Simulation summary

r2SCAN meta-GGA gives germanium replacing yttrium in cubic yttrium oxide [Ia-3, No. 206] (Y site with 6 O ligands, mean bond length 2.28 Å, net spin moment 1 μB when the charge is 0 and 0 μB when it is -1) (remark: one charge is never the lowest (negative U); one vibration describes it poorly; such values missed their lab check) a Huang–Rhys factor for lattice relaxation after the charge-state change -1 → 0, evaluated in charge state 0 of 27, an effective vibrational quantum ħΩ at charge 0 along the generalized coordinate Q between charge states 0 and -1 of 43 meV, a Huang–Rhys factor for lattice relaxation after the charge-state change 0 → -1, evaluated in charge state -1 of 54, an effective vibrational quantum ħΩ at charge -1 along the generalized coordinate Q between charge states 0 and -1 of 23 meV and a 0 K emission peak width (FWHM) for capture of a CBM electron by the 0 charge state of 0.45 eV.
HSE06 ΔSCF on r2SCAN+rVV10 geometries gives a C atom (bonded to 3 H and N; C-N 1.49 Å) of intact adsorbed Ta(NMe2)5 on fluorinated monoclinic HfO2(-111), with 18.3 F per nm² (coverage 0.76 per nm²) (remark: its lab check passed, but had no case like this; the surface is metastable, as it has a lower form; a bond of the surface opens) a C 1s core ionization energy (relative to the vacuum level of the surface with no adsorbate, calibrated using one experimental peak) of 292.21 eV.
LAK on r2SCAN geometries gives an O atom (bonded to 2 Ga and 1 Zn; to 1 Ga and 2 Zn without the defect; 2.66 Å from the defect) at an O vacancy with one H 4.3 Å away (charge -1; as H on metal; the missing O was bonded to 2 In and 2 Zn; the metals nearest to the vacant site are In at 1.7 Å, Zn at 1.9 Å, Zn at 2.0 Å, Zn at 2.6 Å and Zn at 3.3 Å) in amorphous In-Ga-Zn-O (In:Ga:Zn = 1:1:2) (remark: such values missed their lab check; a learned potential made the glass; it may ionize in a larger cell; metals trap two of the electrons, and in HSE06 such forms are almost never as stable as charge +1; includes a lasting rearrangement of the glass; the sign means little, as η is near 1) a ¹⁷O quadrupolar coupling constant C_Q of 4.25 MHz.
r2SCAN+rVV10 gives the Mn_2 cluster on H-terminated 4H-SiC(0001) (one H per top-layer Si atom) (putative ground state, reactive adsorption included) (remark: it reacts with the surface, and a lower structure may well be missing) a min. d(Mn–Mn), intracluster of 2.57 angstrom, a shortest distance to a surface H atom of 1.71 angstrom, a Bader net charge on the supported cluster (positive = electron-deficient) of 1.20 e, a μ_spin(cluster), Hirshfeld of 6.2 μB and an adhesion energy from a single-point free-cluster reference at the supported geometry (positive if bound) of 1.62 eV.